Simulation summary

Pt$_{4}$Se$_{3}$S (I$\bar{4}$2m, No. 121) | PET-OMAD-S (machine-learned potential) | shear modulus (Hill average): 20.67 GPa | Young's modulus (Hill average): 58.33 GPa | highest zone-centre vibration of the computed cell: 376.3 cm⁻¹ | Poisson's ratio (Hill average): 0.411
TaLuSe$_{4}$ (P2/c, No. 13) | MACE-MPA-0 (machine-learned potential) | shear modulus (Hill average): 12.94 GPa | Young's modulus (Hill average): 35.88 GPa | Poisson's ratio (Hill average): 0.387 | longitudinal speed of sound in a polycrystal: 3.031 km/s | transverse speed of sound in a polycrystal: 1.302 km/s | elastic Debye temperature: 151.1 K
Zr$_{2}$P$_{2}$TeSe (Imm2, No. 44) | PBEsol | shear modulus (Hill average): 75.22 GPa | Young's modulus (Hill average): 183.8 GPa | Poisson's ratio (Hill average): 0.222 | longitudinal speed of sound in a polycrystal: 5.778 km/s | transverse speed of sound in a polycrystal: 3.453 km/s | elastic Debye temperature: 420.6 K
Sn2GeSTe2 (P3m1) | PBEsol | shear modulus (Hill average): 26.15 GPa | Young's modulus (Hill average): 65.31 GPa | elastic constant C11: 88.16 GPa | elastic constant C12: 25.23 GPa | elastic constant C13: 29.71 GPa
Ir$_{3}$Si$_{2}$Al (P4/mmm, No. 123) | PET-OMAD-S (machine-learned potential) | shear modulus (Hill average): 86.03 GPa | Young's modulus (Hill average): 230.8 GPa | elastic constant C11: 417.1 GPa | elastic constant C12: 117.3 GPa | elastic constant C13: 189.2 GPa | elastic constant C33: 352.1 GPa
AlGaNSb (Cc, No. 9) | PBEsol | shear modulus (Hill average): 48.09 GPa | Young's modulus (Hill average): 124.1 GPa | Poisson's ratio (Hill average): 0.290 | longitudinal speed of sound in a polycrystal: 5.474 km/s | transverse speed of sound in a polycrystal: 2.977 km/s
SnLi$_{2}$MgSe$_{4}$ (I$\bar{4}$, No. 82) | PET-OMAD-S (machine-learned potential) | shear modulus (Hill average): 12.03 GPa | Young's modulus (Hill average): 31.99 GPa | elastic constant C11: 40.34 GPa | elastic constant C12: 24.11 GPa | elastic constant C13: 27.80 GPa | elastic constant C33: 43.20 GPa
Cu2CaSnSSe3 (Cm) | MACE-MPA-0 (machine-learned potential) | shear modulus (Hill average): 9.82 GPa | Young's modulus (Hill average): 27.49 GPa | Poisson's ratio (Hill average): 0.400 | longitudinal speed of sound in a polycrystal: 3.606 km/s | transverse speed of sound in a polycrystal: 1.472 km/s | elastic Debye temperature: 168.7 K
Si6TbY2 (R-3m) | PET-OMat-S (machine-learned potential) (remark: not the ground state) | shear modulus (Hill average): 15.23 GPa | Young's modulus (Hill average): 42.95 GPa | elastic constant C11: 97.10 GPa | elastic constant C12: 91.32 GPa | elastic constant C13: 58.47 GPa | elastic constant C33: 109.0 GPa
GaGd$_{3}$O$_{6}$ (R3, No. 146) | r2SCAN | shear modulus (Hill average): 56.97 GPa | Young's modulus (Hill average): 151.1 GPa | highest zone-centre vibration of the computed cell: 618.5 cm⁻¹ | largest spin moment on one atom: 6.925 μB | energy of mixing from Ga2O3 and Gd2O3 in the R-3c structure: 65.53 meV/atom | Poisson's ratio (Hill average): 0.326
Rh$_{4}$Mg$_{3}$CaN$_{4}$ (I4/mmm, No. 139) | SevenNet-l3i5 (machine-learned potential) | shear modulus (Hill average): 49.06 GPa | Young's modulus (Hill average): 130.5 GPa | highest zone-centre vibration of the computed cell: 568.4 cm⁻¹ | energy of mixing from CaRhN and MgRhN in the P4/mmm structure: 45.44 meV/atom | Poisson's ratio (Hill average): 0.330 | longitudinal speed of sound in a polycrystal: 5.664 km/s
Al$_{2}$Ge$_{2}$O$_{7}$ (C2/m, No. 12) | PBEsol | shear modulus (Hill average): 73.48 GPa | Young's modulus (Hill average): 192.7 GPa | Poisson's ratio (Hill average): 0.311 | longitudinal speed of sound in a polycrystal: 7.847 km/s | transverse speed of sound in a polycrystal: 4.106 km/s